We ran r2SCAN on LaNiGe3 in I4mm (remark: without LO-TO splitting) and found that its top zone-centre optical mode is 243 cm⁻¹. We ran r²SCAN+D3(BJ) on Hf3S5Se in Cm and found that its theoretical density is 6.243 g/cm3, its mean nearest-neighbour distance is 2.545 Å, its lattice parameter along the a axis is 13.48 Å, its unit cell dimension b is 3.651 Å, its c-axis length is 8.689 Å and its interaxial angle β in the conventional cell is 105.4 °. We ran PET-OMat-S (machine-learned potential) on SrMgScPt2 in I-4m2 (remark: without LO-TO splitting) and found that its top zone-centre optical mode is 291 cm⁻¹. When CsNaLa2O4 in P-6m2 is calculated with PBEsol (remark: doubtful: the cell is unstable against strain in DFT), the C11 is 149.8 GPa, the C12 is 73.45 GPa, the C13 is 28.22 GPa, the C33 is 105.5 GPa and the C44 is -9.83 GPa.